Simulation summary

protonation of adsorbed acac by CH3OH* to form Hacac* and CH3O* on Pt(111), Hacac: acetylacetone (enol), acac: acetylacetonate / harmonic transition-state theory on r2SCAN+rVV10//rev-vdW-DF2 (remark: the same calculation in rev-vdW-DF2 missed its lab check on barriers) / log10 of the forward rate constant in s⁻¹ (200 °C, per site at unit coverages): 10.7 / log10 of the forward rate constant in s⁻¹ (300 °C, per site at unit coverages): 10.9 / log10 of the forward rate constant in s⁻¹ (400 °C, per site at unit coverages): 11.0 / log10 of the backward rate constant in s⁻¹ (300 °C, per site at unit coverages): 12.8
pair of neutral Mn and Zr atoms in vacuum, lowest electronic state found, relative to the separate atoms / scalar-relativistic MP2 (remark: not checked against measurements) / interaction energy (0.35 Å apart): 4508.6 eV / interaction energy (0.4 Å apart): 3125.4 eV / interaction energy (0.45 Å apart): 2244.1 eV / interaction energy (0.5 Å apart): 1643.1 eV / interaction energy (0.6 Å apart): 924.6 eV / interaction energy (0.7 Å apart): 526.1 eV
W_6/β-Si3N4(10-10) with surface NH2 and NH densities of 4.5 and 4.5 nm⁻², respectively, lowest form found, unreacted with the surface / rev-vdW-DF2 (remark: the same calculation in r2SCAN+rVV10 missed its lab check; may include a change of the surface itself; rests on an intact structure that is metastable against reacting with the surface) / binding energy per atom against isolated adatoms (positive if bound): 4.53 eV / energy to detach one atom as an isolated adatom: 5.71 eV
(101) surface of α-cristobalite SiO2 with a single-silanol density of 4.9 nm⁻², Si atom (in C2H7Si; bonded to H and 2 C, and to O of the surface) of the adsorbed product of the step O-SiMe2(NMe2)* → O-SiHMe2* + MeN=CH2 (earlier: SiMe2(NMe2)2 binds at O-H and loses NMe2 as HNMe2), coverage 0.61 per nm² / PBEsol ΔSCF on r2SCAN+rVV10 geometries (remark: not checked against measurements; the product may have lower forms) / core-level Si 2p3/2 binding-energy shift (relative to Si bonded to 2 N and 2 C in gaseous SiMe2(NMe2)2): 0.83 eV
reaction HCOOH* → HCO* + OH* on Ru(0001) precovered with 1.3 PhEt per nm², 1.59 nm² cell, PhEt: ethylbenzene / RPBE//rev-vdW-DF2 (remark: any barrier to entering the layer is left out) / energy of the transition state relative to the gas-phase reactant: 0.47 eV
the gas-phase dissociation GeH3(OiPr)⁺ → GeH3⁺ + OiPr / ωB97M-V//ωB97X-D3(BJ) (remark: not checked against measurements) / dissociation energy at 0 K: 2.40 eV
SiH2I + F channel of gas-phase SiH2FI dissociation / CCSD(T)//ωB97X-D3(BJ) (remark: not checked against measurements) / bond dissociation energy at 0 K: 6.43 eV
(3 OH + 1 H2O) per 4 top Ga atoms on GaN(0001), aniline adsorbed, 1.05 nm² cell / transition-state theory on optB88-vdW//r2SCAN+rVV10 (remark: not checked against measurements; the polar slab has an unscreened field; the slab has a lower form) / Arrhenius activation energy of molecular desorption (250 °C): 0.72 eV / log10 of the rate constant of molecular desorption in s⁻¹ (150 °C): 8.8 / log10 of the rate constant of molecular desorption in s⁻¹ (250 °C): 10.5 / log10 of the rate constant of molecular desorption in s⁻¹ (350 °C): 11.6 / log10 of the rate constant of molecular desorption in s⁻¹ (450 °C): 12.4
bare Mo(110) surface, MoO2Cl2 adsorbed on a full inhibitor layer of butanal (bound by butanal → C4H7O* + ½ H2; 5.9 per nm²), 1.54 nm² cell, gas at 10 Pa / transition-state theory on optB88-vdW//r2SCAN+rVV10 (remark: not checked against measurements; it binds more strongly between the inhibitors; the adsorbed precursor is ionized, so this holds only at about one per cell; with estimated vibrations) / log10 of the equilibrium fractional coverage by the intact molecule, ignoring reactions (400 °C): -7.6
gas-phase reaction CoCp2 + SiH(NH2)3 → CoHCp + Si(NH2)3(cyclo[CHCHCHCHCH]), second reactant: a molecular model of a hydride on nitride; surface modeled: silicon nitride / PW6B95-D3(BJ)//ωB97X-D3(BJ) (remark: not checked against measurements) / reaction enthalpy at 298 K: 151.9 kJ/mol
gas-phase dissociation RuCpMe(CO)⁺ → RuMe(CO) + Cp⁺ / ωB97M-V//ωB97X-D3(BJ) (remark: not checked against measurements) / dissociation energy at 0 K: 4.90 eV
a Si dangling bond (backed by two Ge and one Si) near the interface of HfO2/SiO2 on Si0.75Ge0.25(001) strained to Si, 0.6 Å into the Si0.75Ge0.25 from interface 4, the lower (001) face of Si0.75Ge0.25 against SiO2, total charge +1, reaction: Si-H + H on an anion → bare Si + H2 / HSE06 + transition-state theory with a kT/h prefactor (remark: one path at one site in one model; an end point may not be fully relaxed; the path dips below its end; this method missed its lab check) / log10 of the zero-point-corrected reverse rate per second (at 125 °C): 6.5 / log10 of the zero-point-corrected reverse rate per second (at 400 °C): 9.3
amorphous InGaZnO4 of low density (5.24 g/cm³), Zn atom (bonded to 4 O at 1.93 to 2.00 Å), defect-free, quenched sample 2 / HSE06 on r2SCAN geometries (remark: such values missed their lab check; a learned potential made the glass) / quadrupole coupling C_Q of ⁶⁷Zn: 26.0 MHz
fluorinated β-phase Ga2O3(010) with 11.6 F per square nanometre, top Ga atom (originally bonded to 3 F and 2 O) carrying 2 OCH3 (the surface has 2 F fewer), 1.37 nm² cell / r2SCAN+rVV10 (remark: the surface is metastable, as it has a lower form) / Bader charge of the Ga atom: 2.03 e / total Bader charge of the ligands: -1.20 e / outward displacement of the Ga atom: 0.03 Å / length of the Ga atom's shortest bond to the surface: 1.86 Å / number of the Ga atom's remaining bonds to the surface: 3
AlN(10-10), with one NH2 on each top Al and one H on each top N, after replacing 4.3 NH2 per nm² by F, 0.93 nm² cell / HSE06//r2SCAN+rVV10 / highest occupied level of the slab's upper half (relative to vacuum): -7.09 eV / lowest unoccupied level of the slab's upper half (relative to vacuum): -1.91 eV
elementary step RhCl(PF3)2* + Zn* → Rh(PF3)2* + ZnCl* on Rh(111) / r2SCAN+rVV10//rev-vdW-DF2 (remark: this method puts whole depositions too far uphill; the slab's lower magnetic state isn't used) / reaction energy (each species adsorbed separately): 0.25 eV
gaseous CH2(SiCl3)2, name: bis(trichlorosilyl)methane / CCSD(T)//ωB97X-D3(BJ) / adiabatic ionization energy: 10.76 eV / adiabatic electron affinity: 0.60 eV
gas-phase dissociative ionization e⁻ + Ru(EtCp)Me → Ru(EtCp) + CH3⁺ + 2 e⁻ / PBE0-D3(BJ)//ωB97X-D3(BJ) (remark: not checked against measurements) / thermochemical threshold energy at 0 K: 12.93 eV
the aqueous oxidation of the Si-Ge bond of Si(GeH3)2(OH)-GeH3 (a cluster model of SiGe) by HO2⁻, 3 further explicit waters, etchant at 1 mol/L, multistep oxidation / PBE0-D3(BJ)/SMD//B3LYP-D4 (remark: this method missed its lab check; ωB97M-V's barriers for Ge and SiGe are far above those from measured etch rates) / Gibbs energy barrier at 25 °C (largest rise from the reactants or any minimum reached first): 47.4 kJ/mol / log10 of the Eyring rate per bond in s⁻¹ (25 °C, 1 mol/L of etchant): 4.5
3R-MoS2, phosphorus in an interstitial position / HSE06 (remark: a lower state may be missing; a further charge may be stable; this method missed its lab check) / highest stable charge: 0.00 e / lowest stable charge: -1 e
ZnCdPt2 (P4/mmm) / r²SCAN (remark: not checked against measurements) / electron-phonon coupling constant λ: 0.149 / transport electron-phonon coupling constant λ_tr (along a): 0.154 / transport electron-phonon coupling constant λ_tr (along c): 0.154 / logarithmic average phonon energy ω_log: 11.1 meV
bare monoclinic HfO2(-111), band of the Mo-O stretch of O bonded to Hf and Mo (the higher in wavenumber of 2 such; one mode per cell) at the reacting site after the step MoO2Cl2 → MoO2Cl* + Cl*, 1.3 nm² cell / rev-vdW-DF2 (remark: the product may have lower forms) / mean length of the stretching bonds: 1.730 Å
Si(100)-(2×1), with one F on each dimer atom, etch step (*Si)2(*SiF)Si• + HBr(g) → (*Si)2(*SiF)SiBr + H(g) (the dangling bond taking Br from HBr), 1.18 nm² cell / r2SCAN+rVV10 (remark: not checked against measurements) / adsorption energy before reaction (negative if bound): -0.30 eV / reaction energy (from the separated reactants to the separated products): 0.33 eV / reaction energy (from the separated reactants to the adsorbed products, before desorption): 0.29 eV / desorption energy of the gaseous product: 0.04 eV
otherwise H-covered Ge(001)-2×1, with its top layer of Si, band of the bend of SiH bonded to Cl and two Ge (the higher in wavenumber of 2 such; one mode per cell) at the reacting site before the step Cl* + H* → HCl(g) (with both atoms from the first of two neighbouring top atoms that aren't dimerised (SiH-Cl and SiH-H); each site atom also has an outer H), 2.6 nm² cell / rev-vdW-DF2 (remark: not checked against measurements) / infrared intensity (per cell, field normal to the surface): 16 km/mol
diamond (C), substitutional magnesium, in its lowest form at each charge / r²SCAN / relaxation volume (charge -1, Fermi level at the valence band top): 11.0 Å³ / relaxation volume (charge -1, Fermi level at the conduction band bottom): 10.2 Å³ / slope of the formation energy with tensile biaxial strain in the (001) plane (charge -1, Fermi level at the valence band top): -555 meV/% / slope of the formation energy with tensile strain under uniaxial stress along [110] (charge -1, Fermi level at the valence band top, minimum over orientations): -301 meV/% / slope of the formation energy with tensile strain under uniaxial stress along [110] (charge -1, Fermi level at the valence band top, maximum over orientations): -247 meV/%
H2O2 on unpassivated, bare W(110), coverage 0.88 per nm², intact / r2SCAN+rVV10 (remark: at best metastable, as a reacted form is lower in r2SCAN+rVV10) / net Bader charge on the adsorbate: -0.13 e / work function change on adsorption: -0.06 eV
SiI3N(C(CH3)(NCH3))(CH3) adsorbed on Si-terminated NiSi2(111) / rev-vdW-DF2 (remark: a lower, chelated state may have been missed) / shortest bond from adsorbate N to surface Si: 1.94 Å / longest C-N bond length within the adsorbate: 1.48 Å / C-C bond length within the adsorbate: 1.50 Å / N-Si bond length within the adsorbate: 1.81 Å / longest Si-I bond length within the adsorbate: 2.48 Å
IrO(CH2CHCHCH2)* → Ir(CH2CHCHCH2)* + O* on Ir(111) / rev-vdW-DF2 (remark: this method puts whole depositions too far uphill) / reaction energy (each species adsorbed separately): 0.01 eV
amorphous Ta2O5 with 4.7 OH/nm², MoCl5 adsorbed on a full inhibitor layer of aniline (bound by aniline + OH* → C6H6N* + H2O; 3.9 per nm²), 1.27 nm² cell / r2SCAN+rVV10 (remark: not checked against measurements; its electronic state is in doubt; one patch of a glass that a learned potential made; the adsorbed precursor is ionized, so this holds only at about one per cell; the slab has a lower form) / molecular adsorption energy (negative if bound): -0.93 eV
vacancy-compensated Mg-doped Pca2₁ Hf0.5Zr0.5O2, Mg on 3.12% of cation sites and vacancies on 1.56% of O sites, clamped to the polar phase's (111) plane at -1% biaxial strain, in its own lowest orientation, one quasi-random Zr16Hf15MgO63 cell / r2SCAN+rVV10 (remark: not checked against measurements) / shortest edge of the pseudocubic cell: 5.028 Å / middle edge of the pseudocubic cell: 5.056 Å / longest edge of the pseudocubic cell: 5.219 Å
InGaZnO4 (R3m) with Ta on 25% of the Ga sites (3.1×10²¹ cm⁻³), crystal with Ga and Zn in separate layers, periodic array of neutral dopants, at the undoped r2SCAN lattice, no spin-orbit coupling / r²SCAN (remark: not checked against measurements; one dopant per cell can't show mixed charge states; dopant states pin the Fermi level, so the carrier count is an estimate) / number of free electrons per dopant: 1.27
a-In2O3, O atom (bonded to 4 In; 3.54 Å from the defect) at interstitial H (charge +1; as a hydroxyl; nearest metals In at 2.4 Å, In at 2.4 Å, In at 2.8 Å, In at 2.9 Å and In at 3.3 Å) / LAK on r2SCAN geometries (remark: such values missed their lab check; a learned potential made the glass) / quadrupole coupling C_Q of ¹⁷O: -1.99 MHz